Computed values

We ran LDA on zirconium-doped HfO2 in the polar Pca2_1 phase, Zr on 75% of cation sites (stress-free, one quasi-random Zr24Hf8O64 cell) (remark: not checked against measurements) and found that its mean optical dielectric constant is 5.42.